DFT results

We ran HSE06 on r2SCAN geometries on a Zn atom (with a share of the trapped electrons; neighbours O at 1.95 and 1.96 Å; nearest metal In at 2.72 Å; 1.53 Å from the defect) at an O vacancy holding one H (charge -1; as H on metal; the missing O was bonded to 1 In and 3 Zn; nearest metals Zn at 1.5 Å, Zn at 2.0 Å, Zn at 2.1 Å, In at 2.1 Å and In at 3.5 Å) in amorphous oxide of In and Zn in the atomic ratio 1:3 (remark: such values missed their lab check; a learned potential made the glass; it may ionize in a larger cell; metals trap two of the electrons, and in HSE06 such forms are almost never as stable as charge +1) and found that its QCC C_Q for Zn-67 is 42.3 MHz and its η_Q is 0.26. We ran r2SCAN + T-matrix and Boltzmann transport on Ag on C's site in C (Fd-3m) (neutral, 3 unpaired electrons, 1e20 defects/cm³) (remark: this method missed its lab check; leaves out scattering by the defect's spin or reorientation) and found that its phonon thermal conductivity at room temperature with the defect's mass mismatch but unchanged force constants is 537 W/mK and its phonon thermal conductivity at room temperature with defect-induced force-constant changes but no mass difference is 795 W/mK. When the reaction [C4H7O]* + Hf(MeCp)2Me(OMe) → Me* + [C4H7O]Hf(MeCp)2(OMe)* (Hf(MeCp)2Me(OMe) = methoxo(methyl)bis(methylcyclopentadienyl)hafnium) at a full inhibitor layer of butanal (bound by butanal → C4H7O* + ½ H2; 4.0 per nm²), less one molecule per cell, on clean tungsten (110) surface (1.48 nm² cell) is calculated with rev-vdW-DF2//r2SCAN+rVV10 (remark: not checked against measurements; from a constrained structure, not a true saddle), the E_TS relative to the separated reactants is 0.31 eV and the activation barrier relative to the adsorbed state is 1.26 eV. We ran r2SCAN on HSE06 geometries on the point defect Al_Si in alpha-quartz silicon dioxide (charge 0, spin 1/2, about C1 symmetry, nucleus: O with 2 Si at 1.60 to 1.62 Å, 2.57 Å from the atom with the most spin) (remark: HSE06, which gave the structure, may spread the hole too far; in a test radical the isotropic part was over 25% off the all-electron value) and found that its ¹⁷O hyperfine coupling (A_xx + A_yy + A_zz)/3 is -6.54 MHz and its ¹⁷O dipolar hyperfine coupling T (A∥ = a_iso + 2T) is -13.7 MHz. We ran PBE0-D3(BJ)//ωB97X-D3(BJ) on the vapor-phase dissociation of [CuF]2 to two CuF molecules (remark: not checked against measurements) and found that its 0 K bond dissociation energy is 1.86 eV. We ran r2SCAN+rVV10 on a rearranged fluorine-terminated β-Ga₂O₃(010) slab (terminal and bridging F) after HF adsorption at 1.5 molecules nm⁻² (1.37 nm² cell) (remark: a rebuilt layer, which a real surface needn't reach; from a provisional projection) and found that its mean F-Ga ICOHP (added F bonded to 1 Ga and 1 H) is -3.46 eV, its mean F-Ga bond order ICOBI (added F bonded to 1 Ga and 1 H) is 0.29, its mean F-H ICOHP (added F bonded to 1 Ga and 1 H) is -8.33 eV and its mean F-H bond order ICOBI (added F bonded to 1 Ga and 1 H) is 0.56. When interstitial H in cubic Y2O3 (Ia-3) (charge +1, C1 symmetry) is calculated with PBEsol at r2SCAN's lattice, the H–O bond length at the defect is 1.012 Å and the d(H···O) from the defect H to the closest acceptor it faces is 1.821 Å. When the gas-phase ion-pair formation e⁻ + BH(NMe2)2 → B(NMe2)2⁺ + H⁻ + e⁻ is calculated with B2GP-PLYP-D3(BJ)//ωB97X-D3(BJ) (remark: not checked against measurements), the 0 K thermochemical threshold energy is 8.77 eV. When a freestanding 0.22 nm (110) film of molybdenum (Mo) (Im3̄m) (1 atomic layer, 300 K, current along [001]) is calculated with PBEsol + non-self-consistent spin-orbit coupling on rescaled r2SCAN geometries (remark: not checked against measurements; the relaxation wasn't fully converged; functionals differ widely on its moments), the width-normalised ballistic conductance for a chemical potential shift of -0.2 eV is 10.0 G₀/nm, the width-normalised ballistic conductance for a chemical potential shift of -0.1 eV is 10.5 G₀/nm, the width-normalised ballistic conductance for a chemical potential shift of +0.1 eV is 11.1 G₀/nm and the width-normalised ballistic conductance for a chemical potential shift of +0.2 eV is 10.8 G₀/nm. We ran r2SCAN+rVV10 on an Mg(0001) substrate with a pseudomorphic Au coating and found that its biaxial coherency strain relative to the film's own unstrained face-centered cubic (111) plane (positive in tension) is 9.6 %. When the gas-phase reaction RuCl3 → RuCl2 + Cl is calculated with a collision-limit estimate on r2SCAN-D4//PBE0-D3(BJ) with Lindemann falloff (remark: not checked against measurements; spin-orbit coupling is treated only roughly), the decadic logarithm of the maximum rate coefficient in s⁻¹ at 300 °C in 100 Pa of N₂ is -12.0. When the gas-phase dissociative ionization e⁻ + HfCl(NMe2)3 → Hf(NMe2)3⁺ + Cl + 2 e⁻ is calculated with PBE0-D3(BJ)//ωB97X-D3(BJ) (remark: not checked against measurements), the 0 K thermochemical threshold energy is 10.84 eV.